Computed values

Fe7Ir3PdNi3 (space group P4mm) by HISS → average DOS within approximately ±0.4 eV of the Fermi level 0.358 states/eV per atom, degree of spin polarisation around EF -25.10 %
BaAu2GeS2Se2 (space group P21212) by M06-2X → theoretical min. direct gap 3.731 eV
Fe13Ge3 (space group #221), +1.5% [110] uniaxial strain, lateral dimensions fixed by HSEsol → theoretical electronic band gap 0.00 eV
Nb11W (space group #71) by r²SCAN → distance from W to its farthest first-shell neighbor 2.826 angstrom
FeIn2 (space group Fddd), on the lattice of OsIn2 by PBEsol → average DOS within approximately ±0.2 eV of the Fermi level 0.839 states/eV per atom, degree of spin polarisation around EF -53.21 %, largest local spin magnetic moment μ_spin 2.024 Bohr magnetons
CuSiP2 (space group #122) by SG4 → V/N 17.4 Å3/atom
TaFeAgO6 (space group #149) by r²SCAN → net spin moment 0.25 μB per atom
Mn6InGa3Al2 (space group #8) by r²SCAN → average DOS within approximately ±0.4 eV of the Fermi level 0.513 states/eV per atom, degree of spin polarisation around EF -25.40 %, largest local spin magnetic moment μ_spin 3.028 Bohr magnetons
Ba4Fe (space group #221) by HSE06 → E_f 0.27 eV/atom
Mg2CuScS4 (space group I-42m) by r2SCAN-L → E_f -1.43 eV/atom
KBe2BO3F2 (space group #167) by SevenNet-l3i5+D3(BJ) (machine-learned potential) → E_f -2.88 eV/atom
Zn5SeTe4 (space group #8), ε_[001] = +3%, uniaxial by LDA → harmonic average of the effective mass of holes over crystal directions 0.183 m_0, strain energy 5.944 meV atom⁻¹, σ_uniaxial (tensile > 0) 2.411 GPa